cubic VGe in P2₁3, (001) surface, 9.6 Å thick film / PBEsol / work function 4.24 eV
Ti2GaC in R3m, (11-20) surface, 4.6 Å film / r2SCAN / mean distance to the nearest neighbour 2.193 Å / distance between the film's outermost nuclei 2.951 Å / shortest distance between two atoms 2.003 Å
trigonal TiZr₂S₆ in P3̄m1, neutral Ti vacancy, 36-atom host supercell / rVV10 (remark: doubtful: the moment doesn't fit the electron count, so bands are partly filled on this k-mesh) / net spin moment of the cell 0.667 μB / largest spin moment on one atom 0.109 μB
orthorhombic Ag₂Ca in Imma, neutral Ag vacancy, Ag-rich case, periodic cell with 24 atoms / r²SCAN+D4 / formation energy 0.74 eV
trigonal Pd₂ScMg₂ in P3̄m1, (112̄0) surface, 9.0 Å thick film / TM (remark: doubtful: it includes the strain energy of another functional's geometry) / surface energy 1.28 J/m²
tetragonal MoW₂Nb₃ in P4mm, neutral W vacancy (14-fold site), 24-atom cell, μi = μi(pure element) / vdW-DF3-opt1 / formation energy 3.78 eV
cubic Mo₁₃Nb₃ in Pm3̄m, neutral Mo vacancy (site 1 of 4), Mo-rich case, periodic cell with 32 atoms / vdW-DF2 (remark: doubtful: it includes the strain energy of another functional's geometry) / formation energy 2.51 eV
Sc2In2S in R-3m, neutral In-on-Sc antisite, 35-atom cell / r2SCAN / density of states within about 0.4 eV of the Fermi level 0.541 states/eV per atom
tetragonal CuCo₃La₂As₄ in P4̄m2 / PBEsol / density of states within about 0.4 eV of the Fermi level 0.616 states/eV per atom / spin polarisation near the Fermi level -17.83 % / shear modulus (Hill average) 66.72 GPa / Young's modulus (Hill average) 171.4 GPa / elastic constant C11 220.5 GPa / elastic constant C12 80.06 GPa
rhombohedral ScY₃La₃Se₈ in R3̄m, neutral Y-on-La antisite defect, 30-atom host supercell / AM05 / density of states within about 0.4 eV of the Fermi level 0.520 states/eV per atom
Y2Pd3ZnSi4 in P-4m2, Fe substituting for Pd (5-fold site), 1 in 12 / PET-OMat-S (machine-learned potential) / substitution energy 0.35 eV
monoclinic ordered Zr₀.₅Ti₀.₅Se₁.₅Te₀.₅ in Pm, Sb dopant on a Te site (next to 2 Ti and 1 Zr), 1/4 substitution / rVV10 / density of states within about 0.4 eV of the Fermi level 0.417 states/eV per atom
hexagonal Al₅Co₂ in P6₃/mmc, Cu dopant on a Co site (6-fold site), 1/8 substitution / HSE06 / density of states within about 0.4 eV of the Fermi level 0.223 states/eV per atom
Al8PAs5Sb2 in Cm, neutral Al vacancy (site 3 of 8), 32-atom cell / LDA (remark: doubtful) / computed widest gap near the Fermi level 0.884 eV
La2TiZnBiAsO2 in I212121 / r2SCAN / formation energy -1.96 eV per atom
tetragonal ZnRh₂Mg₂ in P4/mbm, neutral Zn vacancy, 40-atom cell, μi = μi(pure element) / SevenNet-l3i5 (machine-learned potential) / formation energy 2.05 eV